When Ru2NiCu (space group #160) is calculated with SCAN, the electronic density of states near the Fermi level (within about 0.2 eV) is 1.071 states/eV per atom and the average electron speed at the Fermi level is 3.433 10⁵ m/s.

We ran PBE on MgGeSi2N4 (space group #82) and found that its volume is 11.6 A^3/atom.

We ran r2SCAN+rVV10 on WMoS2Te2 (space group P-6m2) and found that its formation energy from the elements is -0.48 eV atom⁻¹.

When MgZnO2 (space group P3m1) is calculated with PET-OMAD-S+D3(BJ) (machine-learned potential), the volume is 11.6 A^3/atom.

When TiC (space group P3m1) is calculated with rVV10, the mass density is 4.344 g cm⁻³, the average nearest-neighbor distance is 1.918 angstrom, the lattice parameter a is 2.922 angstrom, the lattice parameter c is 9.290 angstrom and the average first-shell bond length around the Ti site is 2.043 angstrom. Measurements on TiC (face-centred cubic, Fm-3m) find a density of 4.93 g/cm³ (298 K).

We ran PBE on 24R-SiC (+2.4% uniaxial strain along [1-100], other dimensions held) and found that its average nearest-neighbor distance is 1.904 angstrom, its smallest first-neighbour distance of silicon is 1.902 angstrom and its d_max from Si to its first coordination shell is 1.927 angstrom.

We ran PBE0 on TiSi2GeO8 (space group #2) (at 12 GPa) and found that its calculated E_g is 4.33 eV.

We ran r2SCAN+D3(BJ)-ATM on Al3P2As (space group #156) (-3.6% uniaxial strain along [0001]) and found that its lowest zone-centre optic mode frequency (negative when imaginary) is 79.93 cm-1, its ⟨ε_∞⟩ is 7.596, its static refractive index n(0) averaged over directions is 2.756 and its Δn (n_e − n_o) is -0.040.

When Zr2WTiO8 (space group #6) is calculated with r2SCAN+rVV10, the calculated E_g is 0.00 eV.

When Ni3Sn2Bi2 (space group #8) is calculated with MACE-MPA-0 (machine-learned potential) (remark: without LO-TO splitting), the highest optical phonon frequency at Γ is 192 cm-1.

We ran MACE-MPA-0+D3(BJ) (machine-learned potential) on Y2ZrO5 (space group #15) (+2.25% biaxial strain in the (001) plane) and found that its volume is 14.8 A^3/atom.

When a nanosheet of Zr3Cl4F2 is calculated with PW91 (remark: doubtful), the electron band mass is 0.96 m_e.